When C_O-H complex near the a-HfO2/a-InGa3Zn2O8 interface (1.9 Å deep in a-InGa3Zn2O8, measured from interface 1) is calculated with DFT-r2SCAN (remark: one site in one model; one charge is only metastable; the glass itself may hold the carrier; the passivant doesn't stay bonded at the defect; includes a wider rearrangement of the stack; an unsure charge correction; its depth differs with its charge; the same calculation in HSE06 missed its lab check), the ε(+7/+5) − E_VBM, a-InGa3Zn2O8 is 2.00 eV.
When O-site N near the a-Al2O3/a-InGa3Zn2O8 interface (layer: amorphous InGa3Zn2O8, distance from interface 1: 6.3 Å, bonded atoms: 1 Ga + 2 In + 1 Zn) is calculated with TASK (remark: one site in one model; a metastable level in HSE06; the glass itself may hold the carrier; includes a wider rearrangement of the stack; not converged with the cell's size; an unsure charge correction; its depth differs with its charge; the same calculation in HSE06 missed its lab check), the ε(+3/+2) − E_VBM, a-InGa3Zn2O8 is 1.76 eV.